Calculated properties

ScHfN2 in P63/mmc by OFR2 => ΔEf -2.08 eV atom⁻¹
ordered In0.2Ga0.4Al0.4N in Cm by r2SCAN+rVV10+SOC (remark: doubtful: it includes the strain energy of another functional's geometry) => ΔEf -0.94 eV atom⁻¹
ordered Si2.5Ge0.5P4 in R-3m by r²SCAN => ΔEf 0.06 eV atom⁻¹
TiNbGeC in P-6m2 by PET-OMat-S (machine-learned potential) => ΔEf -0.72 eV atom⁻¹
Fr2MoAgBr6 in Fm-3m by optPBE-vdW => ΔEf -1.28 eV atom⁻¹
Cd2SiGeN4 in I-4 by HSE06 => ΔEf -0.29 eV atom⁻¹
ordered InP0.4As0.6 in I-4m2 by vdW-DF2 => ΔEf -0.22 eV atom⁻¹
Rb2KTcO4 in I-4 by r2SCAN-L => ΔEf -1.71 eV atom⁻¹
SrLa3Al8 in P3m1 by r²SCAN => ΔEf -0.45 eV atom⁻¹
ScSb3STe5 in Pm by HSE06+D3(BJ) => ΔEf -0.52 eV atom⁻¹
V4MoAl in P4/mmm by HSE06 => ΔEf -0.17 eV atom⁻¹
Zr6AlGa2C3 in C2/m by LAK (remark: doubtful: it includes the strain energy of another functional's geometry) => ΔEf -0.75 eV atom⁻¹